DFT results

AlSbO4 [P2/c, #13] / r2SCAN+D3(BJ) (remark: doubtful: it includes the strain energy of another functional's geometry) / formation energy: -2.35 eV per atom
BiAlNb6 [Pm-3, #200] / MACE-MPA-0 (machine-learned potential) / formation energy: -0.11 eV per atom
WZrS2Te2 [P3m1, #156] / HSE06 hybrid DFT (remark: doubtful: it includes the strain energy of another functional's geometry) / formation energy: -0.75 eV per atom
SbNbO4 [I41/a, #88] / SevenNet-0 (machine-learned potential) / formation energy: -1.98 eV per atom
In4GaAsN4 [Cm, #8] / DFT (PBEsol) / formation energy: -0.01 eV per atom
PdBaTe [F-43m, #216] / r2SCAN meta-GGA / formation energy: -1.15 eV per atom
Cs2Ti2O5 [C2/m] / WC (remark: doubtful: it includes the strain energy of another functional's geometry) / formation energy: -2.74 eV per atom
CaSrNI [P-3m1, #164] / MACE-MPA-0+D3(BJ) (machine-learned potential) / formation energy: -1.40 eV per atom
MnPtSe4 [P2/m, #10] / r2SCAN+rVV10 (remark: not the ground state) / formation energy: -0.55 eV per atom
InNi2 [Fd-3m, #227] / DFT (PBEsol) / formation energy: -0.05 eV per atom
AgAl7 [Cmmm] / HSE06 hybrid DFT / formation energy: 0.02 eV per atom
Ru2ZrGe [P4/mmm, #123] / DFT (PBEsol) / formation energy: -0.56 eV per atom
ZnCs2O2 [I4/mmm, #139] / DFT (PBEsol) / formation energy: -1.31 eV per atom
Na2TlPO4 [Imm2] / DFT (PBEsol) / formation energy: -1.92 eV per atom
Ru4CrTa3 [Im-3m, #229] / r2SCAN meta-GGA / formation energy: -0.33 eV per atom
SnTlAgCl6 [P312, #149] / SevenNet-l3i5 (machine-learned potential) / formation energy: -0.91 eV per atom